Calculated properties

Task: estimate the r²SCAN result for RuZn₁₆Si₁₅O₄₈ (P1).
Answer: formation enthalpy -2.36 eV per atom

Q: What does HSE give for SrBaSiS₄ (P2₁/m)?
A: The formation enthalpy is -1.78 eV per atom.

Q: What does DFT-LDA give for Sc₅O₂ (C2/m)?
A: The formation enthalpy is -1.92 eV per atom.

Q: What does HSE06+D3 give for ZrPbS₃ (Pnma)?
A: The formation enthalpy is -1.31 eV per atom.

Task: estimate the r²SCAN result for WPa₁₅N₁₆ (Im3̄m).
Answer: formation enthalpy -1.66 eV per atom

Q: What does r2SCAN+U give for Fe2WO6 (Pbcn)?
A: The formation enthalpy is -1.91 eV per atom.

Q: What does r²SCAN give for CuIrZr₄ (I422)?
A: The formation enthalpy is -0.43 eV per atom.

Task: estimate the r2SCAN+rVV10 result for HgCTe (Pmma).
Answer: formation enthalpy 0.89 eV per atom

Q: What does r²SCAN give for InY₂ (P6₃/mmc)?
A: The formation enthalpy is -0.49 eV per atom.

Q: What does r2SCAN+rVV10 give for InBi₃S₆ (R3m)?
A: The formation enthalpy is -0.50 eV per atom.

Task: estimate the r²SCAN result for InNi₄Tm (F4̄3m).
Answer: formation enthalpy -0.41 eV per atom

Task: estimate the r²SCAN result for MoHfSi (Pnma).
Answer: formation enthalpy -0.75 eV per atom

Task: estimate the r²SCAN result for AlAuY (Pnma).
Answer: formation enthalpy -0.89 eV per atom

Task: estimate the r2SCAN+rVV10 result for lanthanum aluminum germanide (I4₁md).
Answer: formation enthalpy -0.81 eV per atom

Q: What does r2SCAN+rVV10 give for Cr₅Se₈ (C2/m)?
A: The formation enthalpy is -0.78 eV per atom.

Task: estimate the r²SCAN result for La3MgN (Pm-3m).
Answer: formation enthalpy -0.71 eV per atom

Q: What does r2SCAN+rVV10 give for VMnNaO₄ (Pnma)?
A: The formation enthalpy is -2.41 eV per atom.

Task: estimate the r2SCAN+U result for Mn5V4O12 (C2/c).
Answer: formation enthalpy -2.29 eV per atom

Task: estimate the r2SCAN+rVV10 result for TiZrCa₂Ge₂O₁₀ (P1̄).
Answer: formation enthalpy -2.97 eV per atom

Q: What does r²SCAN give for ZnAgPrAs₂ (P3m1)?
A: The formation enthalpy is -0.76 eV per atom.

Task: estimate the r²SCAN result for SnTa₃C (Cmcm).
Answer: formation enthalpy -0.31 eV per atom

Task: estimate the r2SCAN+U result for Sr4V4O11 (Pm).
Answer: formation enthalpy -2.87 eV per atom

Task: estimate the r²SCAN result for AlFe₆Si (P4/mmm).
Answer: formation enthalpy -0.18 eV per atom

Task: estimate the HSE result for PrCuAsO (P4/nmm).
Answer: formation enthalpy -1.73 eV per atom

Q: What does r2SCAN+rVV10 give for BiAg₃Se₄ (Cm)?
A: The formation enthalpy is -0.12 eV per atom.

Q: What does r²SCAN give for PtNiSi (Pnma)?
A: The formation enthalpy is -0.55 eV per atom.

Q: What does HSE give for Sm2C2Te (C2/c)?
A: The formation enthalpy is -0.86 eV per atom.

Task: estimate the r2SCANh result for AgGa(SO4)2 (C2/m).
Answer: formation enthalpy -1.46 eV per atom

Q: What does r²SCAN give for Zr₄YN₄ (C2/m)?
A: The formation enthalpy is -1.73 eV per atom.

Task: estimate the r²SCAN result for AuCs₃Ge₄ (Pmmn).
Answer: formation enthalpy -0.34 eV per atom

Task: estimate the r²SCAN result for α-dysprosium(III) sulfide.
Answer: formation enthalpy -2.40 eV per atom

Q: What does r²SCAN give for Y7OsPd40Sn8 (I4/mmm) (no spin)?
A: The formation enthalpy is -0.62 eV per atom.